Si₄O₅N₂ on (001) silicon, Si dangling bond (backed by three Si, a model of the Pb1 centre) near the interface, 1.0 Å into the Si from interface 2, total charge 0, reaction: Si-H → bare Si + H on a nearby anion; HSE06 (remark: one path at one site in one model; this method missed its lab check); forward activation energy 1.93 eV; backward barrier 0.05 eV; reaction energy, ΔE 1.88 eV
Ge, (Fᵢ–Vac_Ge) defect complex, spin-polarized, total moment 1 μB at charge state 0 and 2 μB at charge state -1; HISS (remark: the spin is unsure; such values missed their lab check); classical (Franck-Condon) emission energy for radiative electron capture at charge 0 0.48 eV; vertical photoionization energy for electron emission from charge state -1 0.74 eV; vertical luminescence energy for valence-band hole capture, initial defect charge -1 0.32 eV; vertical photoionisation energy for hole release from charge state 0 0.58 eV
[Ga(C₂H₃N₃)(OH)(H₂O)₄]2+ cation in aqueous media, octahedral, singlet, ligand bound by 1 ring N, protonated at ring N; ligand, in any protonation state: 1,2,4-triazole; ωB97M-V/SMD//B3LYP-D4 with no outer waters; HOMO level -10.880 eV; energy of the lowest unoccupied molecular orbital (which may be diffuse) 0.296 eV; implicit solvation energy -872.3 kJ mol⁻¹; magnitude of the dipole moment with the center of mass as origin 4.91 D
silanol-terminated SiO₂(101) in the α-cristobalite structure, α_OH = 4.9 OH/nm² (single silanols only), reaction O-HfBr3* + H2S → O-HfBr2(SH)* + HBr (co-reactant's ligand exchange; following O-H* + HfBr4 → O-HfBr3* + HBr; the grafted Hf is bonded to one O and one OH of the surface), slab model with a 1.63 nm² lateral cell; transition-state theory on rev-vdW-DF2//r2SCAN+rVV10 (remark: r2SCAN+rVV10 missed its lab check on barriers; the products lie above the transition state); common logarithm of the rate constant in s⁻¹ for the adsorbed reactant to cross the barrier at 300 °C 4.8; common logarithm of the rate constant in s⁻¹ for the adsorbed reactant to cross the barrier at 400 °C 5.8
corundum (Al₂O₃), Zrᵢ defect, in the lowest-lying minimum on its diffusion path; r2SCAN (remark: a rival form or path lies close; not checked against measurements); lowest of the three principal elastic dipole components, charge +2, Fermi level pinned to the VBM (positive = lattice dilation) 36.8 eV; elastic dipole P_mid (intermediate eigenvalue, positive for outward expansion of the crystal), charge +2, E_F = VBM 36.8 eV; highest principal component of the elastic dipole tensor, P_max (charge state +2, Fermi level at the valence band maximum, positive for expansion of the host) 62.3 eV
gas-phase dissociative ionization e⁻ + Ir(MeCp) → Ir⁺ + MeCp + 2 e⁻; B2GP-PLYP-D3(BJ)//ωB97X-D3(BJ) (remark: not checked against measurements; includes a large, rough spin-orbit shift; a ground state's spin is unsure); thermochemical threshold E_th(0 K) 11.86 eV
polar orthorhombic (Pca21) HfO₂ with Si on 6.25% of the cation sites, 0 GPa, one Hf₃₀Si₂O₆₄ quasirandom supercell, spatially uniform +P to −P switching, tetragonal pathway; r2SCAN+rVV10 (remark: this method missed its lab check; the tetragonal structure is distorted; real films switch at far lower fields); intrinsic coercive field from max. dE/dP along the path, forward switching 11.4 MV/cm; E_c (intrinsic, max. path slope, backward) 21.3 MV/cm
amorphous In-Ga-Zn oxide (In:Ga:Zn = 3:1:2), O atom (bonded to 3 In and 1 Zn; to 2 In and 1 Zn without the defect; 2.96 Å from the defect) at interstitial H (charge -1; as H on metal; nearest metals In at 1.7 Å, In at 3.1 Å, In at 3.3 Å, Ga at 3.6 Å and Zn at 3.7 Å); LAK on r2SCAN geometries (remark: such values missed their lab check; a learned potential made the glass; usually not the lowest form at this charge); C_Q(¹⁷O) -3.13 MHz
gaseous ethylenediamine, N atom (bonded to 2 H and C; N-C 1.46 Å), isolated molecule; r2SCAN on r2SCAN+rVV10 geometries; ground-state Bader charge of N -1.19 e; atoms-in-molecules (AIM) charge on N with the core vacancy present and its charge counted -1.20 e
P-3m1 Pt2Al3(01-12) with 8.0 O atoms per nm², deposited at random and annealed, mean of 2 samples, 151 Å² surface cell; LAK + Boltzmann transport (remark: the same calculation in r2SCAN missed its lab check on pure metals); degree of diffuse electron scattering, 1 - p (0 when purely specular) 0.863; one surface's contribution to (ρ − ρ_0)d in a thick film, averaged over all current directions 25.15 μΩ cm nm; surface-scattering contribution to the resistivity–thickness product per surface, thick-film limit, current along [21̄1̄0] 20.07 μΩ cm nm; surface-scattering contribution to the resistivity–thickness product per surface, thick-film limit, current along [011̄1̄] 30.23 μΩ cm nm
triclinic Bi₂Rh, structure optimized with r2SCAN, axes chosen so that c > b > a; LAK + Boltzmann transport with a constant mean free path (remark: not checked against measurements; without dispersion, so weakly bound layers or chains may lie too far apart); transverse orbital magnetoresistance ratio averaged over three axes for field times mean free path of 100 T nm 6.4 %; transverse orbital magnetoresistance ratio averaged over three axes for field times mean free path of 1000 T nm 150 %; ordinary (orbital) longitudinal magnetoresistance averaged over three axes at a field–mean-free-path product of 100 T nm 3.0 %; ordinary (orbital) longitudinal magnetoresistance averaged over three axes at a field–mean-free-path product of 1000 T nm 43 %
a free-standing (101) film of 3 cation layers cut from tetragonal (P42/nmc) HfO2, indexed on a 3.6 × 3.6 × 5.2 Å cell, in-plane lattice relaxed, with areas as cut, bare; one-shot HSE06 on r2SCAN+rVV10 orbitals and geometries (remark: not checked against measurements; the film left that phase as it relaxed, and what it became depends on the search); slab energy in excess of the bulk crystal divided by the total area of both surfaces 0.928 J m-2; total energy relative to the bulk m-phase (P21/c) 587.1 meV per cation
the aqueous oxidation of the Ge-H bond of Ge(GeH3)2(SiH3)-H (a cluster model of SiGe) by peracetic acid, 3 further explicit waters, etchant at 1 mol/L, one-step oxidation; r2SCAN-D4/SMD//B3LYP-D4 (remark: this method missed its lab check); Gibbs free energy of association of the separated reactants into the reactant complex at 25 °C 24.7 kJ mol⁻¹; ΔG_TS vs. isolated reactants (Ge–O + H–O formation, Ge–H + O–O scission, T = 25 °C) 60.9 kJ mol⁻¹; Gibbs free energy change from the separated reactants to the product complex at 25 °C -326.0 kJ mol⁻¹
unmodified tungsten (110), ordered monolayer of the carboxylic acid C11H5F17O2 (R-COOH → RCOO* + ½ H2, R = 1H,1H,2H,2H-perfluorodecyl), molecular coverage 2.83 nm⁻², 1 per periodic cell; r2SCAN+rVV10 on rev-vdW-DF2 geometries (remark: not checked against measurements); per-molecule reaction energy ΔE_r (from the uncoated surface and gaseous reactant, ΔE_r < 0 favorable) -3.02 eV; substrate workfunction (WF) before SAM deposition 5.03 eV
reaction [RhCl(PF3)2]2(g) → 2 Rh(s) + 4 PF3(g) + Cl2(g); RPBE//rev-vdW-DF2 (remark: this method missed its lab check, putting depositions too far uphill); reaction energy from total electronic energies 3.63 eV; ΔG_rxn (200 °C, each gas at 1 bar) 0.31 eV; ΔG_rxn (300 °C, each gas at 1 bar) -0.31 eV; ΔG_rxn (400 °C, each gas at 1 bar) -0.91 eV
fluorine-passivated Si(100)-2×1 surface with one fluorine atom on each dimer atom, etch step (*Si)2(*SiF)Si• + XeF2(g) → (*Si)2(*SiF)SiF + XeF(g) (the dangling bond taking F from XeF2), simulation box with 1.18 nm² in-plane area; r2SCAN+rVV10; bond length d_Si–F in the product for the bond formed in the reaction 1.60 Å
reaction Al(CH3CH(CH2)CH3)(acac)* → Al(acac)* + CH3CH(CH2)CH3* on Al-terminated θ-CuAl2(001), acac: acetylacetonate; r2SCAN+rVV10//rev-vdW-DF2 (remark: this method puts whole depositions too far uphill; the surface itself rearranges); surface reaction energy ΔE, each adsorbate in its own cell 0.94 eV
gaseous TaClBr4, name: tetrabromochlorotantalum; ωB97X-D3(BJ); internuclear separation R(Ta–Cl) 2.308 Å; distance from the Ta centre to the nearest ligand Br atom 2.414 Å; longest Ta(center)–Br(ligand) distance 2.459 Å; smallest ∠(Br–Ta–Br) 90 deg; maximum Br–Ta–Br valence angle 120 deg; Br-Ta-Cl bond angle (min.) 90 deg
a free-standing (110) film of 6 cation layers cut from rutile (P42/mnm) TiO2, bare; r2SCAN on r2SCAN+rVV10 geometries (remark: not checked against measurements; these methods wrongly put other TiO2 phases below rutile); energy with the rutile-structured bulk (P42/mnm) taken as zero 125.1 meV per cation
the gas-phase dissociative ionization e⁻ + HI → I⁺ + H + 2 e⁻; B2GP-PLYP-D3(BJ)//ωB97X-D3(BJ) (remark: not checked against measurements); thermochemical threshold E_th(0 K) 13.13 eV
Heusler AlHfNi₂, single-crystalline, (111) top surface, I ∥ [101̄], specularity parameter p = 0 at all surfaces; r2SCAN + a Boltzmann size-effect model (remark: not checked against measurements; its bulk resistivity comes from a calculation that missed its lab check); resistivity at 295 K for a film thickness of 5 nm 51.7 μΩ·cm; resistivity at 295 K for a film thickness of 10 nm 44.6 μΩ·cm; resistivity at 295 K for a film thickness of 20 nm 41.4 μΩ·cm
single gas-phase pair of neutral Ga and Os atoms, state: lowest found, energy reference: free atoms; scalar-relativistic CCSD(T) (remark: not checked against measurements); energy relative to the separated atoms at R = 0.9 Å 282.6 eV
amorphous indium-gallium oxide (1:2 In:Ga), O atom (bonded to 2 In and 1 Ga; 2.68 Å from the defect) at an O vacancy (charge 0; the missing O was bonded to 1 In and 2 Ga; nearest metals Ga at 1.6 Å, Ga at 1.7 Å, In at 2.2 Å, In at 3.3 Å and Ga at 3.5 Å); r2SCAN (remark: such values missed their lab check; a learned potential made the glass); C_Q(¹⁷O) 4.69 MHz; η_Q 0.32
non-crystalline InGaZnO₄, O atom (bonded to 1 In, 1 Ga and 1 Zn at 1.80 to 2.06 Å), defect-free, melt-quenched sample 3; r2SCAN (remark: such values missed their lab check; a learned potential made the glass); C_Q(¹⁷O) 5.57 MHz; η_Q 0.34